Simulation summary

r²SCAN on r²SCAN+rVV10 geometries predicts that a surface O atom (bonded to 2 H and Al; 0.1 Å below the adsorbate-free surface's top heavy atom) beside reacted HCl (split into Cl (on Al) and H (on O)) on Al$_2$O$_3$ (amorphous, 7.2 surface OH per nm²) (surface concentration Γ = 0.90 nm⁻²) (remark: one small patch, and a learned potential made the glass; the surface is metastable, as it has a lower form; other products may be lower) has a Bader atomic charge q(O) in the electronic ground state of -1.42 e and a Bader charge on core-ionised O, counting the hole's positive charge of -1.03 e.